A neutral aluminum antisite on the hafnium site in Hf₂PdNi₃Al₂ (#115) (pure-element reservoirs, 32-atom supercell) was studied in HSE06 (remark: doubtful: it includes the strain energy of another functional's geometry), where its formation energy E_f equals 0.22 eV. Within TM, a neutral Ag-on-Y antisite (site 2 of 2) in Y3AgGa12 (P4/mmm) (32-atom cell, from the pure elements) (remark: doubtful: it includes the strain energy of another functional's geometry) is found to have a formation energy E_f of 3.16 eV. A neutral cobalt antisite on the hafnium site in HfZrCoSi₂ (#12) (pure-element reservoirs, 30-atom supercell) was studied in r²SCAN, where its formation energy E_f equals 2.50 eV. Within r²SCAN, a neutral aluminum antisite on the nickel site in Pt₃NiAl₅ (#156) (pure-element reservoirs, 36-atom supercell) (remark: doubtful) is found to have a formation energy E_f of -1.78 eV.